1. tetragonal LaCoIn<sub>2</sub>Bi [No. 123]: DFT-PBEsol atomic volume 24.8 Å3/atom